| Crystal | Space group | Functional | Remark | Result |
|---|---|---|---|---|
| GaFeLa₃S₇ | #173 | r²SCAN and HSE06 | - | ε∞ 6.31; lattice contribution to the static dielectric constant 11.6; refractive index 2.51; n_max − n_min 0.018; reflectivity below the band gap 0.185; electronic dipole polarizability 41.9 Å³ per formula unit |
| Al₁₄Ca₁₁O₃₂ | #5 | DFT-HSE06 | - | ε∞ 2.46; refractive index 1.57; n_max − n_min 0.010; reflectivity below the band gap 0.049; electronic dipole polarizability 67.5 Å³ per formula unit |
| Cu3ScS3 | R-3 | DFT-r2SCAN | - | ε∞ 10.5; lattice contribution to the static dielectric constant 9.19; refractive index 3.24; n_max − n_min 0.267; reflectivity below the band gap 0.279; electronic dipole polarizability 20.6 Å³ per formula unit |
| NbLuCa₂O₆ | #14 | DFT-r2SCAN | - | ε∞ 4.37; lattice contribution to the static dielectric constant 30.1; refractive index 2.09; n_max − n_min 0.027; reflectivity below the band gap 0.124; electronic dipole polarizability 16.1 Å³ per formula unit |
| TaInMg₂N₄ | #121 | DFT-HSE06 | - | ε∞ 5.07; refractive index 2.25; n_max − n_min 0.170; reflectivity below the band gap 0.148; electronic dipole polarizability 15.1 Å³ per formula unit |
| Cu₂Nd₄O₇ | #12 | DFT-HSE06 | - | ε∞ 4.45; refractive index 2.11; n_max − n_min 0.086; reflectivity below the band gap 0.127; electronic dipole polarizability 24.6 Å³ per formula unit |
| SnNaKF₆ | #33 | DFT-r2SCAN | - | ε∞ 1.90; lattice contribution to the static dielectric constant 2.88; refractive index 1.38; n_max − n_min 0.007; reflectivity below the band gap 0.025; electronic dipole polarizability 7.88 Å³ per formula unit |
| NaTbS2 | R-3m | DFT-HSE06 | - | ε∞ 4.68; refractive index 2.16; n_max − n_min 0.247; reflectivity below the band gap 0.135; electronic dipole polarizability 12.0 Å³ per formula unit |
| MnF₃ | #15 | r²SCAN+U and HSE06 | - | ε∞ 2.74; lattice contribution to the static dielectric constant 3.28; refractive index 1.65; n_max − n_min 0.072; reflectivity below the band gap 0.061; electronic dipole polarizability 4.43 Å³ per formula unit |
| BeLiSb | #186 | DFT-r2SCAN | - | ε∞ 11.7; lattice contribution to the static dielectric constant 5.19; refractive index 3.43; n_max − n_min 0.123; reflectivity below the band gap 0.300; electronic dipole polarizability 9.47 Å³ per formula unit |
| RbAgUSe3 | Cmcm | r²SCAN+rVV10 and HSE06 | - | ε∞ 5.89; lattice contribution to the static dielectric constant 5.54; refractive index 2.43; n_max − n_min 0.517; reflectivity below the band gap 0.173; electronic dipole polarizability 25.2 Å³ per formula unit |
| Ba2NBr | R-3m | DFT-HSE06 | - | ε∞ 4.68; refractive index 2.16; n_max − n_min 0.088; reflectivity below the band gap 0.135; electronic dipole polarizability 15.1 Å³ per formula unit |
| SnCu₂SrSe₄ | #23 | r²SCAN and r²SCAN+rVV10 | has imaginary modes | ε∞ 8.03; refractive index 2.83; n_max − n_min 0.413; reflectivity below the band gap 0.229; electronic dipole polarizability 33.4 Å³ per formula unit; largest ωLO among the polar modes 272 cm-1 |
| 2H-NbLiS₂ | #194 | DFT-HSE06 | - | ε∞ 11.4; refractive index 3.37; n_max − n_min 1.255; reflectivity below the band gap 0.294; electronic dipole polarizability 11.7 Å³ per formula unit |
| CsBi2Br7 | P-1 | DFT-HSE06 | - | ε∞ 4.22; refractive index 2.06; n_max − n_min 0.071; reflectivity below the band gap 0.119; electronic dipole polarizability 44.3 Å³ per formula unit |
| ZnSb₂F₈ | #12 | DFT-HSE06 | - | ε∞ 2.73; refractive index 1.65; n_max − n_min 0.089; reflectivity below the band gap 0.060; electronic dipole polarizability 13.5 Å³ per formula unit |
| double perovskite ErBa₂SbO₆ | - | DFT-HSE06 | - | ε∞ 3.82; refractive index 1.95; n_max − n_min 0.000; reflectivity below the band gap 0.104; electronic dipole polarizability 17.1 Å³ per formula unit |
| ZnBa₂AsN | #11 | DFT-HSE06 | - | ε∞ 7.54; refractive index 2.75; n_max − n_min 0.477; reflectivity below the band gap 0.217; electronic dipole polarizability 21.0 Å³ per formula unit |
| ZrCu₂Se₃ | #12 | DFT-r2SCAN | - | ε∞ 10.4; lattice contribution to the static dielectric constant 5.55; refractive index 3.23; n_max − n_min 0.508; reflectivity below the band gap 0.278; electronic dipole polarizability 23.1 Å³ per formula unit |
| SnTiO₃ | #11 | r²SCAN and r²SCAN+rVV10 | - | ε∞ 5.63; lattice contribution to the static dielectric constant 19.0; refractive index 2.37; n_max − n_min 0.169; reflectivity below the band gap 0.166; electronic dipole polarizability 10.2 Å³ per formula unit |
| Li2RhF6 | P42/mnm | DFT-HSE06 | - | ε∞ 2.58; refractive index 1.60; n_max − n_min 0.035; reflectivity below the band gap 0.054; electronic dipole polarizability 7.89 Å³ per formula unit |
| Tl2MnGeTe4 | I-42m | DFT-HSE06 | - | ε∞ 11.0; refractive index 3.32; n_max − n_min 0.067; reflectivity below the band gap 0.289; electronic dipole polarizability 45.6 Å³ per formula unit |
| SnGa₂MgO₆ | #146 | DFT-HSE06 | - | ε∞ 3.70; refractive index 1.92; n_max − n_min 0.032; reflectivity below the band gap 0.100; electronic dipole polarizability 11.8 Å³ per formula unit |
| Sr₆CdZrB₆O₁₈ | #148 | DFT-HSE06 | - | ε∞ 3.03; refractive index 1.74; n_max − n_min 0.037; reflectivity below the band gap 0.073; electronic dipole polarizability 38.9 Å³ per formula unit |